According to DFT-PBEsol, a (100) film of MgSnN2 (about 9 Å thick ({10-10} on the underlying hexagonal axes), with Pb for the outermost Sn) has an average nearest-neighbour interatomic distance of 2.030 angstrom, a thickness excluding van der Waals radii of 6.969 angstrom and a minimum distance d_min from a substitution site to any atom in the rest of the slab of 2.098 angstrom.